wurtzite GaN co-doped with Be (8.33% of cation sites) and Si (8.33% of cation sites), 0 GPa, Ga40Be4Si4N48 quasirandom supercell, single configuration, one polar domain by PBEsol (remark: not checked against measurements) -> elastic constant C11 354 GPa, elastic constant C12 127 GPa, elastic constant C13 92 GPa, elastic constant C33 382 GPa, elastic constant C44 95 GPa